Computed values

Crystal; System; Method; Remark; Quadrupole coupling constant C_Q of ¹¹⁵In [MHz]
amorphous ternary oxide containing indium and zinc in a mole ratio of 1 to 2; "In atom (bonded to 5 O; to 6 O without the defect; 2.88 Å from the defect) at interstitial H (charge -1; as a hydroxyl; nearest metals Zn at 2.2 Å, Zn at 2.5 Å, Zn at 2.6 Å, In at 2.8 Å and In at 2.9 Å)"; HSE06 on r2SCAN geometries; "such values missed their lab check, which had only other elements; a learned potential made the glass; it may ionize in a larger cell; metals trap two of the electrons, and in HSE06 such forms are almost never as stable as charge +1"; -246
amorphous ternary oxide containing indium and gallium in a mole ratio of 1 to 1; In atom (bonded to 6 O at 2.07 to 2.48 Å), defect-free, melt-quenched sample 5; LAK on r2SCAN geometries; "such values missed their lab check, which had only other elements; a learned potential made the glass"; 160